First-principles data

With r2SCAN, we obtain for the (111) surface plane of Hf6Ge11 (#1) a specific surface energy of 1.35 J/m^2.

With HSEsol, we obtain for CsCuAl2Se4 (Ima2) a computed minimum direct band gap of 3.52 eV, a computed band gap including spin-orbit coupling of 3.35 eV, a ρ of 3.80 g/cm^3 and a ΔE vs. competing phases of 30 meV per atom.

Calculations on Ti26CuC26 (#225) (nonmagnetic calculation) with r2SCAN yield a heat of formation of -0.86 eV per atom.

Calculations on the (010) surface plane of NiCrP2S6 (#4) with r2SCAN+rVV10 yield a specific surface energy of 0.15 J/m^2.

With r2SCAN, we obtain for CsNa2P11 (P21) a K0 of 15 GPa.

With HSE06, we obtain for K2Mo2O7 (#64) a computed minimum direct band gap of 4.60 eV and a computed band gap including spin-orbit coupling of 4.54 eV.

With r2SCAN, we obtain for RbHf4N5 (#166) a volume of 13.3 Å³ per atom.

Calculations on Cs3CoFeWN4 (P-1) with r2SCAN yield a heat of formation of -0.32 eV per atom.

Calculations on the (101) surface of AuO2 (Pnma) with r2SCAN+rVV10 yield a specific surface energy of 0.47 J/m^2.

Calculations on Zr4Mn3Fe2Ni2Ru (Amm2) with r2SCAN yield a K0 of 132 GPa.

With r2SCAN, we obtain for the (10-13) surface of Ca6MnN5 (P63/mcm) (remark: may be polar) a specific surface energy of 1.05 J/m^2.

With r2SCAN+D4, we obtain for HfGeSe3 (#148) a heat of formation of -0.90 eV per atom.

Calculations on SrPtGe2Si2O10 (P-421c) with PBE0 yield a heat of formation of -2.21 eV per atom.

With r2SCAN, we obtain for MoMnCo2 (#225) a K0 of 210 GPa.

Calculations on an O-site vacancy in Bi7Ta3O18 (#1) with r2SCAN, against HSE06's band edges yield a thermal ionisation energy of the V_O donor to the conduction band of 1.19 eV and a deepest defect level measured from the nearest band edge of 1.19 eV.

With HSE06, we obtain for CuZn2GaS4 (#121) a magnetization M of 0.00 μB per atom.

Calculations on a He interstitial in orthorhombic AgAlO2 with r2SCAN (remark: in a cell of 16 atoms) yield a binding energy of an extra helium atom to the host lattice of -1.02 eV and an effective volume of one added helium atom of 5.1 Å^3.

Calculations on Sc2MgC (R-3m) with r2SCAN yield a volume of 19.6 Å³ per atom.

With r2SCAN, we obtain for YAg4Sc3S8 (#156) a magnetization M of 0.00 μB per atom.

Calculations on Ca4H5(NH)(NH2) (#12) with r2SCAN yield a heat of formation of -0.66 eV per atom.

With HSE06, we obtain for ZnAl3GeN5 (#4) a magnetization M of 0.00 μB per atom.

With r2SCAN, we obtain for SeO2 (#135) a shear modulus G of 13 GPa and a modulus of elasticity of 33 GPa.

With r2SCANh, we obtain for EuZnIn12Se7S7 (P3) a band gap calculated with the r2SCANh hybrid functional of 1.25 eV.

With r2SCAN, we obtain for MnFe3Co4 (#229) a r.m.s. velocity on the Fermi surface of 8.82 10⁵ m/s, a plasma energy along the a direction of 5.55 eV, a ħω_p,b of 5.55 eV and an ωp,c of 5.55 eV.

With r2SCAN+rVV10, we obtain for NdCoSi (P213) a shear modulus G of 31 GPa and a modulus of elasticity of 85 GPa.

With r2SCAN+rVV10, we obtain for Cs2Pd9Pt4Rh2Te30 (#162) a volume of 26.6 Å³ per atom.

Calculations on a neutral O-site vacancy in NaSr7Ge8O24 (#221) (O-rich conditions) with r2SCAN yield a formation enthalpy of 0.29 eV.

With HSE06, we obtain for Sn12Ge4O31S (Fmm2) a ρ of 6.70 g/cm^3.

With r2SCAN, we obtain for Tl2Si4O9 (#176) a ρ of 5.89 g/cm^3, a ΔE vs. competing phases of 43 meV per atom and a crystal binding energy relative to isolated atoms of 5.79 eV per atom.

With r2SCAN+U, we obtain for ZnV7O17 (C2/m) (remark: the magnetic order is undecided) a magnetization M of 0.12 μB per atom.

Calculations on the (01-15) surface plane of MgGaSbTe (#160) with r2SCAN+rVV10 (remark: may be polar) yield a specific surface energy of 0.67 J/m^2.

Calculations on FeIrTa2O8 (#44) with r2SCAN+U yield a largest atom-resolved magnetic moment of 3.95 μB, a Js of 0.00 T and an E(lowest non-FM order) − E(FM) of -12.1 meV per magnetic atom.